{"compound": "an O vacancy in amorphous In-Ga-Zn oxide (In:Ga:Zn = 3:1:2)", "system": "168-atom sample no. 3", "method": "HSE06 + transition-state theory with r2SCAN prefactors", "remark": "a learned potential made the glass; not checked against measurements; corrected for the glass's own relaxation", "log10 of the frequency factor D0 for diffusion in cm²/s, charge +2, 100–400 °C": -1.5}
{"compound": "V_O in a-Ga-Zn-O (Ga:Zn = 1:2)", "system": "sample #7, 156 atoms", "method": "DD-PBE0 + transition-state theory with r2SCAN prefactors", "remark": "a learned potential made the glass; not checked against measurements; corrected for the glass's own relaxation", "log10 of the frequency factor D0 for diffusion in cm²/s, charge +2, 100–400 °C": -0.4}
{"compound": "H_i in a-In-Ga-Zn-O (In:Ga:Zn = 4:2:3)", "system": "sample #3, 168 atoms", "method": "HSE06 + transition-state theory with r2SCAN prefactors", "remark": "a learned potential made the glass; the activation energy is too high, to judge by measurements; corrected for the glass's own relaxation", "log10 of the frequency factor D0 for diffusion in cm²/s, charge +1, 100–400 °C": -0.9}
{"compound": "interstitial H in a-InGaZnO₄ at a reduced density of 4.75 g/cm³", "system": "sample #6, 168 atoms", "method": "HSE06 + transition-state theory with r2SCAN prefactors", "remark": "a learned potential made the glass; the activation energy is too high, to judge by measurements", "log10 of the frequency factor D0 for diffusion in cm²/s, charge +1, 100–400 °C": -1.9}
{"compound": "H_i in a-In-Ga-Zn-O (In:Ga:Zn = 1:1:2)", "system": "sample #8, 162 atoms", "method": "HSE06 + transition-state theory with r2SCAN prefactors", "remark": "a learned potential made the glass; the activation energy is too high, to judge by measurements", "log10 of the frequency factor D0 for diffusion in cm²/s, charge +1, 100–400 °C": -1.9}
{"compound": "V_O in a-In-Ga-O (In:Ga = 1:2)", "system": "sample #7, 180 atoms", "method": "DD-PBE0 + transition-state theory with r2SCAN prefactors", "remark": "a learned potential made the glass; not checked against measurements", "log10 of the frequency factor D0 for diffusion in cm²/s, charge +2, 100–400 °C": -0.8}
{"compound": "H_i in a-In-Ga-Zn-O (In:Ga:Zn = 3:2:1)", "system": "sample #4, 174 atoms", "method": "r2SCAN + transition-state theory", "remark": "a learned potential made the glass; the activation energy is too high, to judge by measurements", "log10 of the frequency factor D0 for diffusion in cm²/s, charge +1, 100–400 °C": -1.9}
{"compound": "oxygen vacancy in 1:3:2 amorphous In-Ga-Zn oxide (In:Ga:Zn cation ratio)", "system": "sample #5, 168 atoms", "method": "DD-PBE0 + transition-state theory with r2SCAN prefactors", "remark": "a learned potential made the glass; not checked against measurements", "log10 of the frequency factor D0 for diffusion in cm²/s, charge +2, 100–400 °C": -0.8}
{"compound": "H interstitial in amorphous In-Ga-O (In:Ga = 1:1)", "system": "sample #8, 180 atoms", "method": "HSE06 + transition-state theory with r2SCAN prefactors", "remark": "a learned potential made the glass; the activation energy is too high, to judge by measurements", "log10 of the frequency factor D0 for diffusion in cm²/s, charge +1, 100–400 °C": -1.0}